When Sr3Zr2O7 (space group No. 139) is calculated with r2SCAN, the shear modulus G is 80 GPa and the Young modulus is 202 GPa.
We ran HSE06 on Cs2SnI4 (space group Cmce) and found that its computed energy gap is 1.3 eV.
We ran r²SCAN+U on Cd7Fe23O40 (space group No. 1) and found that its total magnetic moment per atom is 0.0 μB per atom.
We ran r2SCAN on CuPtCr3Te4 (space group No. 156) and found that its cell volume per atom is 24 Å^3/atom.
We ran r2SCAN on tetragonal Mn2B (space group I4/mcm) and found that its shear modulus G is 175 GPa and its Young modulus is 413 GPa.
We ran r²SCAN+rVV10 on Fe2(S2)(SO4)2·22H2O (space group No. 2) and found that its largest atomic magnetic moment is 3.79 μB, its magnetization is 0.00 T and its ferromagnetic stabilization energy relative to the lowest competing magnetic order is -67.6 meV per magnetic atom.
We ran r2SCAN on Nb4VN6 (space group P6322) and found that its shear modulus G is 164 GPa and its Young modulus is 409 GPa.
We ran r2SCAN on the (10-12) surface of Nb2V4O9 (space group P-3c1) and found that its γ_surf is 1.6 J/m^2.
We ran r²SCAN+U on YNiNbO5 (space group No. 1) and found that its largest atomic magnetic moment is 1.65 μB, its magnetization is 0.00 T and its ferromagnetic stabilization energy relative to the lowest competing magnetic order is -46 meV per magnetic atom.
We ran r2SCAN on TiB (space group Pnma) and found that its total magnetic moment per atom is 0.0 μB per atom.
When the (0001) face of Ga2IrO6 (space group No. 150) is calculated with r2SCAN (remark: may be polar), the γ_surf is 1.1 J/m^2.
When MoGe3P5 (space group P-1) is calculated with r²SCAN+rVV10, the formation energy per atom is -0.1 eV/atom.